Relaxed structures from a DFT study of the reaction N-Zr(C5H5)(NH2)(NMe2)* + NH3 → N-Zr(C5H5)(NH2)2* + HNMe2 (co-reactant's ligand exchange; following N-H* + ZrCp(NMe2)3 → N-Zr(C5H5)(NMe2)2* + HNMe2 and then N-Zr(C5H5)(NMe2)2* + NH3 → N-Zr(C5H5)(NH2)(NMe2)* + HNMe2; the grafted Zr is bonded to one NH of the surface) on β-Si3N4(0001) with 6.0 NH2 and 6.0 NH per nm²

They can include metastable forms, forms that only their symmetry keeps from distorting, and reference structures, such as a clean host or a free molecule. Many lattices were held, and may come from another functional. Learned potentials proposed many of the starting structures, and made any amorphous part.

A slab (5 C, 53 H, 71 N, 45 Si and 1 Zr atoms), relaxed in r2SCAN+rVV10 with the first 60 atoms held:
175
Lattice="13.1581 0 0 -6.5791 11.3953 0 0 0 27.5" pbc="T T F"
H 10.907 0.976 6
H 6.859 1.361 6
H 1.971 1.461 6
H 4.328 4.775 6
H 0.28 5.159 6
H 8.55 5.26 6
H -2.251 8.573 6
H 6.859 8.958 6
H 1.971 9.058 6
H 4.546 1.866 6.36
H -0.657 2.727 6.36
H 9.268 3.005 6.359
H -2.033 5.664 6.36
H 5.922 6.525 6.36
H 2.69 6.803 6.359
H 4.546 9.463 6.36
H -0.657 10.323 6.36
H -3.89 10.602 6.359
N 8.772 0 7.197
Si 10.487 0.212 7.197
Si 7.731 1.378 7.197
Si 1.52 2.207 7.197
N -0.203 2.392 7.197
N 4.609 2.426 7.197
N 8.752 2.779 7.197
N 2.193 3.798 7.197
Si 3.908 4.011 7.197
Si 1.152 5.177 7.197
Si 8.099 6.006 7.197
N -1.97 6.225 7.197
N 6.376 6.19 7.197
N 2.173 6.577 7.197
N -4.386 7.597 7.197
Si -2.672 7.809 7.197
Si 7.731 8.975 7.197
Si 1.52 9.804 7.197
N -0.203 9.989 7.197
N 4.609 10.023 7.197
N -4.406 10.375 7.197
N 4.386 0 8.649
N 10.985 1.02 8.649
N 1.97 1.372 8.649
N 6.782 1.406 8.649
Si 5.059 1.591 8.649
Si -1.152 2.42 8.649
Si 9.251 3.586 8.649
N -2.193 3.798 8.649
N 4.406 4.818 8.649
N 0.203 5.205 8.649
N 8.549 5.171 8.649
Si -1.52 5.39 8.649
Si 5.427 6.218 8.649
Si 2.672 7.384 8.649
N 4.386 7.597 8.649
N -2.173 8.617 8.649
N 1.97 8.969 8.649
N 6.782 9.003 8.649
Si 5.059 9.188 8.649
Si -1.152 10.017 8.649
Si -3.908 11.183 8.649
N 8.772 0 10.134
Si 10.493 0.201 10.102
Si 7.737 1.389 10.102
Si 1.506 2.208 10.102
N -0.22 2.393 10.095
N 4.617 2.412 10.095
N 8.759 2.791 10.094
N 2.192 3.799 10.13
Si 3.913 3.998 10.102
Si 1.158 5.189 10.105
Si 8.084 6.006 10.101
N -1.964 6.21 10.094
N 6.36 6.191 10.094
N 2.181 6.59 10.092
N -4.386 7.596 10.134
Si -2.665 7.797 10.101
Si 7.739 8.987 10.101
Si 1.506 9.804 10.102
N -0.219 9.988 10.095
N 4.619 10.012 10.094
N -4.398 10.388 10.093
N 10.993 1.002 11.557
N 1.949 1.374 11.553
N 6.795 1.419 11.557
Si 5.074 1.585 11.558
Si -1.162 2.41 11.557
Si 9.244 3.599 11.556
N 10.963 3.798 11.648
N 4.416 4.799 11.555
N 0.215 5.223 11.56
N 8.525 5.171 11.558
Si -1.503 5.383 11.553
Si 5.413 6.208 11.553
Si 2.668 7.399 11.552
N 4.386 7.599 11.642
N -2.164 8.594 11.557
N 1.953 8.973 11.556
N 6.794 9.018 11.555
Si 5.075 9.184 11.554
Si -1.162 10.004 11.556
Si -3.913 11.199 11.554
N -2.193 11.393 11.646
N -0.155 2.428 12.938
N 4.56 2.446 12.94
N 8.758 2.719 12.939
N -2.045 6.238 12.937
N 6.413 6.226 12.939
N 2.187 6.516 12.926
N -0.157 10.015 12.938
N 4.561 10.046 12.937
N -4.401 10.317 12.934
Si 10.477 0.224 13.017
Si 7.724 1.358 13.019
Si 1.543 2.204 13.022
Si 3.898 4.021 13.015
Si 1.15 5.158 13.033
Si 8.105 6.009 13.015
Si -2.691 7.825 13.017
Si 7.721 8.963 13.018
Si 1.537 9.8 13.022
N 2.197 3.795 13.17
N 8.765 7.596 13.184
N 2.195 11.392 13.184
H 4.116 1.817 13.614
H 9.522 2.664 13.614
H -0.498 3.093 13.631
H -2.528 5.602 13.575
H 2.936 6.494 13.616
H 6.08 6.918 13.614
H 4.135 9.411 13.614
H -3.647 10.28 13.62
H -0.493 10.698 13.619
H -0.617 5.819 14.241
N 10.926 1.127 14.426
N 6.72 1.287 14.423
N 2.107 1.38 14.423
N 4.349 4.908 14.437
N 0.179 5.204 14.45
N 8.66 5.168 14.426
N -2.241 8.726 14.419
N 6.718 8.892 14.425
N 2.097 8.972 14.431
H 1.798 0.424 14.541
H 11.913 1.317 14.546
H 6.03 2.016 14.545
H 8.358 4.205 14.514
H 5.336 5.119 14.522
H -1.259 8.934 14.543
H 6.047 9.639 14.548
H 1.774 8.03 14.61
H 10.512 0.777 15.281
H 7.208 1.08 15.285
H 1.947 1.934 15.265
H 4.005 4.469 15.285
H 8.499 5.678 15.287
H -2.674 8.422 15.281
H 7.22 8.7 15.282
H 2.07 9.525 15.277
H -2.351 6.05 15.856
H 3.001 6.333 15.934
Zr 0.641 5.112 16.457
N 2.314 6.276 16.685
C -1.761 5.942 16.756
N 1.366 3.211 16.923
H -0.772 7.927 16.976
H 0.827 2.415 17.246
H 2.312 3.094 17.271
H -2.141 3.816 17.301
C -0.934 6.922 17.345
H 2.59 6.922 17.412
C -1.645 4.754 17.52
C -0.306 6.342 18.477
C -0.756 5.006 18.59
H 0.397 6.834 19.135
H -0.446 4.293 19.341

A slab (5 C, 53 H, 71 N, 45 Si and 1 Zr atoms), relaxed in r2SCAN+rVV10 with the first 60 atoms held:
175
Lattice="13.1581 0 0 -6.5791 11.3953 0 0 0 27.5" pbc="T T F"
H 10.907 0.976 6
H 6.859 1.361 6
H 1.971 1.461 6
H 4.328 4.775 6
H 0.28 5.159 6
H 8.55 5.26 6
H -2.251 8.573 6
H 6.859 8.958 6
H 1.971 9.058 6
H 4.546 1.866 6.36
H -0.657 2.727 6.36
H 9.268 3.005 6.359
H -2.033 5.664 6.36
H 5.922 6.525 6.36
H 2.69 6.803 6.359
H 4.546 9.463 6.36
H -0.657 10.323 6.36
H -3.89 10.602 6.359
N 8.772 0 7.197
Si 10.487 0.212 7.197
Si 7.731 1.378 7.197
Si 1.52 2.207 7.197
N -0.203 2.392 7.197
N 4.609 2.426 7.197
N 8.752 2.779 7.197
N 2.193 3.798 7.197
Si 3.908 4.011 7.197
Si 1.152 5.177 7.197
Si 8.099 6.006 7.197
N -1.97 6.225 7.197
N 6.376 6.19 7.197
N 2.173 6.577 7.197
N -4.386 7.597 7.197
Si -2.672 7.809 7.197
Si 7.731 8.975 7.197
Si 1.52 9.804 7.197
N -0.203 9.989 7.197
N 4.609 10.023 7.197
N -4.406 10.375 7.197
N 4.386 0 8.649
N 10.985 1.02 8.649
N 1.97 1.372 8.649
N 6.782 1.406 8.649
Si 5.059 1.591 8.649
Si -1.152 2.42 8.649
Si 9.251 3.586 8.649
N -2.193 3.798 8.649
N 4.406 4.818 8.649
N 0.203 5.205 8.649
N 8.549 5.171 8.649
Si -1.52 5.39 8.649
Si 5.427 6.218 8.649
Si 2.672 7.384 8.649
N 4.386 7.597 8.649
N -2.173 8.617 8.649
N 1.97 8.969 8.649
N 6.782 9.003 8.649
Si 5.059 9.188 8.649
Si -1.152 10.017 8.649
Si -3.908 11.183 8.649
Si 10.494 0.2 10.102
Si 7.74 1.388 10.099
Si 1.505 2.208 10.103
N -0.22 2.39 10.096
N 4.616 2.414 10.092
N 8.759 2.792 10.094
N 2.19 3.798 10.131
Si 3.91 4 10.102
Si 1.157 5.19 10.107
Si 8.083 6.007 10.101
N -1.962 6.21 10.095
N 6.36 6.19 10.094
N 2.181 6.591 10.092
N -4.386 7.597 10.134
Si -2.665 7.796 10.1
Si 7.738 8.989 10.103
Si 1.506 9.804 10.102
N -0.219 9.989 10.094
N 4.619 10.012 10.094
N -4.397 10.39 10.096
N 2.194 11.394 10.131
Si 5.078 1.588 11.547
N 10.987 1.002 11.558
N 1.949 1.377 11.558
N 6.796 1.414 11.552
Si -1.163 2.406 11.557
Si 9.245 3.601 11.554
N 10.964 3.797 11.65
N 4.409 4.8 11.553
N 0.218 5.225 11.565
N 8.528 5.174 11.557
Si -1.5 5.383 11.554
Si 5.41 6.205 11.554
Si 2.67 7.399 11.552
N 4.388 7.6 11.64
N -2.167 8.598 11.555
N 1.951 8.972 11.555
N 6.795 9.024 11.557
Si 5.075 9.185 11.555
Si -1.163 10.006 11.554
Si -3.914 11.202 11.557
N 4.386 0.002 11.651
N -0.156 2.411 12.936
N 4.577 2.466 12.925
N 8.754 2.723 12.937
N -2.046 6.242 12.934
N 6.413 6.22 12.935
N 2.192 6.52 12.93
N -0.158 10.02 12.937
N 4.562 10.049 12.938
N -4.393 10.317 12.942
Si 10.477 0.226 13.022
Si 7.724 1.36 13.013
Si 1.539 2.217 13.026
Si 3.899 4.036 13.027
Si 1.149 5.17 13.045
Si 8.102 6.009 13.014
Si -2.694 7.824 13.012
Si 7.717 8.964 13.021
Si 1.537 9.801 13.019
N 2.195 3.8 13.179
N 8.763 7.597 13.185
N 2.191 11.391 13.185
H 4.264 1.821 13.643
H 9.521 2.66 13.609
H -2.513 5.603 13.581
H 2.947 6.485 13.616
H 6.062 6.882 13.627
H 4.155 9.414 13.626
H -3.608 10.217 13.59
H -0.496 10.704 13.615
H -0.528 3.023 13.659
H -0.588 5.895 14.257
N 10.895 1.133 14.431
N 6.722 1.306 14.427
N 4.326 4.903 14.44
N 8.654 5.166 14.425
N -2.244 8.737 14.41
N 6.718 8.899 14.43
N 2.082 8.958 14.427
H 1.965 0.389 14.497
N 1.971 1.4 14.479
H 8.357 4.201 14.502
N 0.18 5.247 14.458
H 1.763 8.004 14.545
H -1.261 8.948 14.522
H 11.861 1.357 14.625
H 6.122 2.105 14.587
H 5.29 5.113 14.645
H 6.066 9.66 14.564
H 2.655 1.805 15.101
H 10.409 0.853 15.272
H 7.231 1.066 15.27
H 3.744 4.753 15.262
H 8.479 5.668 15.288
H -2.66 8.424 15.278
H 7.228 8.701 15.282
H 2.012 9.487 15.287
H -2.463 6.092 15.767
H 0.598 2.042 15.958
Zr 0.318 4.666 16.434
N 0.091 2.644 16.614
C -1.907 5.922 16.678
H -0.544 7.686 16.786
N 2.33 4.928 16.928
H 2.814 5.82 16.968
H -0.519 2.079 17.19
C -0.888 6.751 17.211
H 10.465 3.953 17.34
C -2.026 4.788 17.508
H 2.795 4.303 17.579
C -0.384 6.128 18.379
C -1.083 4.91 18.557
H 0.408 6.504 19.011
H -0.913 4.192 19.348

A slab (5 C, 53 H, 71 N, 45 Si and 1 Zr atoms), relaxed in r2SCAN+rVV10 with the first 60 atoms held:
175
Lattice="13.1581 0 0 -6.5791 11.3953 0 0 0 27.5" pbc="T T F"
H 10.907 0.976 6
H 6.859 1.361 6
H 1.971 1.461 6
H 4.328 4.775 6
H 0.28 5.159 6
H 8.55 5.26 6
H -2.251 8.573 6
H 6.859 8.958 6
H 1.971 9.058 6
H 4.546 1.866 6.36
H -0.657 2.727 6.36
H 9.268 3.005 6.359
H -2.033 5.664 6.36
H 5.922 6.525 6.36
H 2.69 6.803 6.359
H 4.546 9.463 6.36
H -0.657 10.323 6.36
H -3.89 10.602 6.359
N 8.772 0 7.197
Si 10.487 0.212 7.197
Si 7.731 1.378 7.197
Si 1.52 2.207 7.197
N -0.203 2.392 7.197
N 4.609 2.426 7.197
N 8.752 2.779 7.197
N 2.193 3.798 7.197
Si 3.908 4.011 7.197
Si 1.152 5.177 7.197
Si 8.099 6.006 7.197
N -1.97 6.225 7.197
N 6.376 6.19 7.197
N 2.173 6.577 7.197
N -4.386 7.597 7.197
Si -2.672 7.809 7.197
Si 7.731 8.975 7.197
Si 1.52 9.804 7.197
N -0.203 9.989 7.197
N 4.609 10.023 7.197
N -4.406 10.375 7.197
N 4.386 0 8.649
N 10.985 1.02 8.649
N 1.97 1.372 8.649
N 6.782 1.406 8.649
Si 5.059 1.591 8.649
Si -1.152 2.42 8.649
Si 9.251 3.586 8.649
N -2.193 3.798 8.649
N 4.406 4.818 8.649
N 0.203 5.205 8.649
N 8.549 5.171 8.649
Si -1.52 5.39 8.649
Si 5.427 6.218 8.649
Si 2.672 7.384 8.649
N 4.386 7.597 8.649
N -2.173 8.617 8.649
N 1.97 8.969 8.649
N 6.782 9.003 8.649
Si 5.059 9.188 8.649
Si -1.152 10.017 8.649
Si -3.908 11.183 8.649
N 8.774 0.001 10.133
Si 10.495 0.201 10.102
Si 7.738 1.39 10.102
Si 1.506 2.209 10.101
N -0.22 2.393 10.094
N 4.618 2.413 10.093
N 8.76 2.792 10.094
N 2.193 3.8 10.131
Si 3.915 3.999 10.108
Si 1.158 5.188 10.103
Si 8.082 6.006 10.102
N -1.963 6.21 10.095
N 6.359 6.189 10.097
N 2.181 6.591 10.093
N -4.386 7.596 10.134
Si -2.664 7.796 10.101
Si 7.738 8.987 10.101
Si 1.506 9.806 10.099
N -0.218 9.988 10.093
N 4.619 10.011 10.096
N -4.399 10.388 10.092
Si 2.673 7.401 11.548
N 10.994 1.003 11.558
N 1.949 1.375 11.551
N 6.796 1.416 11.555
Si 5.074 1.586 11.554
Si -1.161 2.412 11.556
Si 9.245 3.601 11.554
N -2.194 3.799 11.649
N 4.414 4.793 11.566
N 0.218 5.225 11.56
N 8.528 5.174 11.557
Si -1.502 5.385 11.555
Si 5.413 6.198 11.56
N 4.39 7.597 11.647
N -2.161 8.593 11.557
N 1.957 8.976 11.552
N 6.795 9.018 11.556
Si 5.076 9.183 11.555
Si -1.166 10.006 11.552
Si -3.913 11.201 11.552
N -2.195 11.394 11.641
N -0.152 2.434 12.933
N 4.571 2.447 12.934
N 8.756 2.722 12.936
N -2.037 6.237 12.944
N 6.42 6.225 12.942
N 2.184 6.523 12.924
N -0.159 10.026 12.932
N 4.557 10.047 12.939
N -4.398 10.312 12.927
Si 10.478 0.228 13.019
Si 7.72 1.365 13.021
Si 1.547 2.206 13.021
Si 3.907 4.015 13.049
Si 1.155 5.159 13.028
Si 8.111 6.007 13.018
Si -2.684 7.824 13.018
Si 7.726 8.959 13.016
Si 1.534 9.814 13.007
N 8.774 0.002 13.188
N 2.2 3.798 13.178
N 8.771 7.594 13.188
H 4.174 1.82 13.636
H 9.515 2.674 13.617
H -0.499 3.091 13.631
H -2.537 5.607 13.578
H 2.895 6.568 13.648
H 6.09 6.918 13.615
H 4.152 9.411 13.627
H -3.643 10.282 13.613
H -0.497 10.709 13.612
H -0.655 5.734 14.275
N 10.93 1.131 14.428
N 6.725 1.3 14.431
N 2.085 1.352 14.412
N 8.684 5.165 14.42
N -2.241 8.73 14.418
N 2.041 8.946 14.425
N 6.722 8.893 14.423
H 1.767 0.396 14.499
H 11.919 1.313 14.549
H 8.352 4.217 14.542
N 4.396 4.757 14.513
N 0.203 5.204 14.457
H 1.601 8.032 14.486
H 6.06 2.05 14.571
H 5.321 5.155 14.574
H -1.266 8.945 14.574
H 6.062 9.649 14.553
H 3.737 5.206 15.14
H 10.516 0.78 15.283
H 7.228 1.092 15.284
H 1.933 1.88 15.269
H 8.602 5.692 15.281
H -2.726 8.495 15.273
H 7.22 8.688 15.28
H 1.86 9.477 15.271
H 10.868 3.85 15.992
H 2.433 7.211 16.12
H -2.031 6.495 16.268
Zr 0.728 4.953 16.428
H 2.832 3.269 16.538
N 2.275 6.327 16.593
C -1.77 4.351 16.8
N 1.873 3.293 16.88
C -1.63 5.75 16.944
H 2.923 6.285 17.374
H 1.742 2.533 17.535
C -1.052 3.734 17.847
H -0.945 2.668 18.001
C -0.834 6 18.092
H -0.544 6.971 18.469
C -0.478 4.75 18.651
H 0.142 4.597 19.524

A slab (5 C, 53 H, 71 N, 45 Si and 1 Zr atoms), relaxed in r2SCAN+rVV10 with the first 60 atoms held:
175
Lattice="13.1581 0 0 -6.5791 11.3953 0 0 0 27.5" pbc="T T F"
H 10.907 0.976 6
H 6.859 1.361 6
H 1.971 1.461 6
H 4.328 4.775 6
H 0.28 5.159 6
H 8.55 5.26 6
H -2.251 8.573 6
H 6.859 8.958 6
H 1.971 9.058 6
H 4.546 1.866 6.36
H -0.657 2.727 6.36
H 9.268 3.005 6.359
H -2.033 5.664 6.36
H 5.922 6.525 6.36
H 2.69 6.803 6.359
H 4.546 9.463 6.36
H -0.657 10.323 6.36
H -3.89 10.602 6.359
N 8.772 0 7.197
Si 10.487 0.212 7.197
Si 7.731 1.378 7.197
Si 1.52 2.207 7.197
N -0.203 2.392 7.197
N 4.609 2.426 7.197
N 8.752 2.779 7.197
N 2.193 3.798 7.197
Si 3.908 4.011 7.197
Si 1.152 5.177 7.197
Si 8.099 6.006 7.197
N -1.97 6.225 7.197
N 6.376 6.19 7.197
N 2.173 6.577 7.197
N -4.386 7.597 7.197
Si -2.672 7.809 7.197
Si 7.731 8.975 7.197
Si 1.52 9.804 7.197
N -0.203 9.989 7.197
N 4.609 10.023 7.197
N -4.406 10.375 7.197
N 4.386 0 8.649
N 10.985 1.02 8.649
N 1.97 1.372 8.649
N 6.782 1.406 8.649
Si 5.059 1.591 8.649
Si -1.152 2.42 8.649
Si 9.251 3.586 8.649
N -2.193 3.798 8.649
N 4.406 4.818 8.649
N 0.203 5.205 8.649
N 8.549 5.171 8.649
Si -1.52 5.39 8.649
Si 5.427 6.218 8.649
Si 2.672 7.384 8.649
N 4.386 7.597 8.649
N -2.173 8.617 8.649
N 1.97 8.969 8.649
N 6.782 9.003 8.649
Si 5.059 9.188 8.649
Si -1.152 10.017 8.649
Si -3.908 11.183 8.649
Si 10.494 0.2 10.102
Si 7.74 1.388 10.099
Si 1.505 2.208 10.103
N -0.22 2.39 10.096
N 4.615 2.414 10.092
N 8.76 2.791 10.094
N 2.19 3.798 10.13
Si 3.91 4 10.102
Si 1.157 5.19 10.108
Si 8.083 6.007 10.101
N -1.962 6.21 10.095
N 6.36 6.19 10.094
N 2.181 6.59 10.092
N -4.386 7.597 10.134
Si -2.665 7.796 10.101
Si 7.738 8.989 10.103
Si 1.506 9.804 10.102
N -0.219 9.989 10.094
N 4.619 10.012 10.094
N -4.397 10.39 10.096
N 2.194 11.394 10.13
Si 5.078 1.588 11.547
N 10.986 1.002 11.557
N 1.949 1.377 11.558
N 6.797 1.414 11.552
Si -1.164 2.406 11.557
Si 9.245 3.601 11.554
N 10.964 3.797 11.65
N 4.409 4.8 11.553
N 0.218 5.226 11.566
N 8.528 5.174 11.557
Si -1.5 5.383 11.554
Si 5.41 6.205 11.554
Si 2.67 7.399 11.553
N 4.387 7.6 11.64
N -2.166 8.597 11.556
N 1.951 8.972 11.556
N 6.795 9.023 11.557
Si 5.075 9.185 11.555
Si -1.163 10.006 11.555
Si -3.913 11.202 11.557
N 4.386 0.002 11.651
N -0.156 2.41 12.935
N 4.578 2.466 12.924
N 8.754 2.723 12.937
N -2.046 6.241 12.934
N 6.413 6.221 12.934
N 2.192 6.52 12.93
N -0.158 10.021 12.937
N 4.561 10.049 12.938
N -4.392 10.316 12.942
Si 10.477 0.226 13.022
Si 7.725 1.36 13.013
Si 1.539 2.217 13.026
Si 3.899 4.035 13.027
Si 1.15 5.169 13.046
Si 8.102 6.01 13.014
Si -2.694 7.824 13.013
Si 7.718 8.963 13.021
Si 1.536 9.801 13.019
N 2.195 3.8 13.178
N 8.763 7.597 13.184
N 2.191 11.392 13.185
H 4.271 1.821 13.645
H 9.521 2.661 13.609
H -2.513 5.602 13.581
H 2.947 6.485 13.616
H 6.063 6.883 13.627
H 4.153 9.414 13.624
H -3.607 10.216 13.589
H -0.495 10.706 13.614
H -0.528 3.022 13.66
H -0.586 5.893 14.262
N 10.895 1.132 14.43
N 6.723 1.307 14.428
N 4.326 4.902 14.44
N 8.65 5.168 14.426
N -2.243 8.734 14.412
N 6.718 8.898 14.429
N 2.082 8.96 14.426
H 1.962 0.388 14.49
N 1.965 1.399 14.481
H 8.353 4.202 14.502
N 0.182 5.245 14.46
H 1.765 8.006 14.548
H -1.261 8.949 14.522
H 11.861 1.355 14.626
H 6.127 2.109 14.59
H 5.291 5.111 14.644
H 6.064 9.659 14.56
H 2.661 1.798 15.093
H 10.408 0.852 15.271
H 7.231 1.063 15.269
H 3.747 4.747 15.262
H 8.465 5.669 15.287
H -2.657 8.416 15.279
H 7.228 8.706 15.282
H 2.02 9.49 15.286
H -2.481 6.033 15.784
H 0.591 2.027 15.962
Zr 0.326 4.654 16.435
N 0.083 2.634 16.614
C -1.906 5.89 16.689
H -0.57 7.675 16.739
N 2.341 4.895 16.933
H 2.828 5.784 16.994
H -0.532 2.075 17.19
C -0.893 6.744 17.19
H 10.504 3.925 17.406
C -1.995 4.771 17.543
H 2.801 4.255 17.572
C -0.358 6.152 18.36
C -1.035 4.928 18.573
H 0.438 6.551 18.972
H -0.84 4.229 19.375

A slab (5 C, 53 H, 71 N, 45 Si and 1 Zr atoms), relaxed in r2SCAN+rVV10 with the first 60 atoms held:
175
Lattice="13.1581 0 0 -6.5791 11.3953 0 0 0 27.5" pbc="T T F"
H 10.907 0.976 6
H 6.859 1.361 6
H 1.971 1.461 6
H 4.328 4.775 6
H 0.28 5.159 6
H 8.55 5.26 6
H -2.251 8.573 6
H 6.859 8.958 6
H 1.971 9.058 6
H 4.546 1.866 6.36
H -0.657 2.727 6.36
H 9.268 3.005 6.359
H -2.033 5.664 6.36
H 5.922 6.525 6.36
H 2.69 6.803 6.359
H 4.546 9.463 6.36
H -0.657 10.323 6.36
H -3.89 10.602 6.359
N 8.772 0 7.197
Si 10.487 0.212 7.197
Si 7.731 1.378 7.197
Si 1.52 2.207 7.197
N -0.203 2.392 7.197
N 4.609 2.426 7.197
N 8.752 2.779 7.197
N 2.193 3.798 7.197
Si 3.908 4.011 7.197
Si 1.152 5.177 7.197
Si 8.099 6.006 7.197
N -1.97 6.225 7.197
N 6.376 6.19 7.197
N 2.173 6.577 7.197
N -4.386 7.597 7.197
Si -2.672 7.809 7.197
Si 7.731 8.975 7.197
Si 1.52 9.804 7.197
N -0.203 9.989 7.197
N 4.609 10.023 7.197
N -4.406 10.375 7.197
N 4.386 0 8.649
N 10.985 1.02 8.649
N 1.97 1.372 8.649
N 6.782 1.406 8.649
Si 5.059 1.591 8.649
Si -1.152 2.42 8.649
Si 9.251 3.586 8.649
N -2.193 3.798 8.649
N 4.406 4.818 8.649
N 0.203 5.205 8.649
N 8.549 5.171 8.649
Si -1.52 5.39 8.649
Si 5.427 6.218 8.649
Si 2.672 7.384 8.649
N 4.386 7.597 8.649
N -2.173 8.617 8.649
N 1.97 8.969 8.649
N 6.782 9.003 8.649
Si 5.059 9.188 8.649
Si -1.152 10.017 8.649
Si -3.908 11.183 8.649
N 8.773 0.001 10.132
Si 10.494 0.201 10.102
Si 7.737 1.389 10.102
Si 1.506 2.207 10.103
N -0.219 2.393 10.094
N 4.615 2.412 10.095
N 8.758 2.791 10.092
N 2.191 3.798 10.138
Si 3.913 3.998 10.104
Si 1.158 5.191 10.106
Si 8.083 6.006 10.101
N -1.963 6.21 10.094
N 6.36 6.19 10.093
N 2.182 6.59 10.093
N -4.386 7.597 10.135
Si -2.664 7.796 10.101
Si 7.738 8.988 10.101
Si 1.507 9.805 10.102
N -0.219 9.988 10.094
N 4.62 10.012 10.094
N -4.398 10.388 10.092
N 10.995 1.002 11.557
N 1.946 1.372 11.559
N 6.794 1.42 11.556
Si 5.073 1.588 11.559
Si -1.164 2.412 11.554
Si 9.242 3.599 11.552
N 10.961 3.799 11.643
N 4.414 4.798 11.557
N 0.217 5.227 11.563
N 8.526 5.172 11.555
Si -1.503 5.382 11.551
Si 5.412 6.207 11.553
Si 2.671 7.402 11.552
N 4.389 7.6 11.64
N -2.161 8.592 11.557
N 1.956 8.975 11.554
N 6.796 9.021 11.556
Si 5.076 9.186 11.555
Si -1.161 10.004 11.557
Si -3.909 11.197 11.552
N -2.192 11.394 11.646
N -0.16 2.447 12.934
N 4.556 2.452 12.939
N 8.758 2.717 12.933
N -2.049 6.23 12.939
N 6.419 6.229 12.932
N 2.192 6.523 12.928
N -0.155 10.014 12.936
N 4.562 10.048 12.94
N -4.384 10.3 12.927
Si 10.477 0.226 13.016
Si 7.723 1.358 13.018
Si 1.534 2.21 13.022
Si 3.902 4.032 13.029
Si 1.151 5.175 13.039
Si 8.106 6.006 13.014
Si -2.686 7.821 13.017
Si 7.724 8.955 13.016
Si 1.539 9.801 13.02
N 2.196 3.798 13.2
N 8.771 7.591 13.188
N 2.195 11.393 13.18
H 4.15 1.822 13.632
H 9.522 2.66 13.608
H -0.498 3.126 13.616
H -2.559 5.6 13.565
H 2.932 6.515 13.63
H 6.076 6.905 13.616
H 4.135 9.412 13.616
H -3.611 10.236 13.592
H -0.498 10.683 13.626
H -0.688 5.744 14.19
H 1.804 0.332 14.372
N 10.926 1.135 14.423
N 2.045 1.317 14.41
N 6.724 1.295 14.425
N 4.358 4.937 14.422
N 0.161 5.218 14.439
N 8.666 5.155 14.412
N -2.235 8.724 14.417
N 6.724 8.896 14.423
N 2.096 8.979 14.434
H 11.915 1.322 14.536
H 8.356 4.195 14.506
H 6.048 9.639 14.545
H 6.056 2.043 14.558
H 5.337 5.147 14.552
H 1.72 8.059 14.634
H -1.252 8.903 14.574
H 10.522 0.78 15.281
H 7.219 1.086 15.282
H 1.763 1.715 15.298
H 3.89 4.716 15.293
H 8.56 5.659 15.283
H -2.71 8.467 15.271
H 7.217 8.696 15.283
H 2.05 9.552 15.268
H 2.35 3.468 15.596
H 10.901 3.677 15.819
H -2.463 6.324 16.127
N 2.052 3.775 16.521
Zr 0.516 5.138 16.459
C -1.876 4.248 16.657
C -1.995 5.646 16.828
H 2.416 7.075 16.77
N 1.456 6.89 17.042
H 2.595 3.287 17.221
H 1.11 7.696 17.545
C -1.144 3.735 17.758
H -0.88 2.699 17.919
C -1.33 6.002 18.024
H -1.226 7.002 18.423
C -0.81 4.821 18.605
H -0.235 4.764 19.52
